We ran DFT-r2SCAN on FeIrZn intermetallic (space group Cmcm) and found that its DOS at the Fermi level is 0.46 per eV per atom.

We ran DFT-r2SCAN on vanadium aluminum carbide (V₁₂Al₃C₈) (space group P6₃/mcm) and found that its DOS at the Fermi level is 0.45 per eV per atom.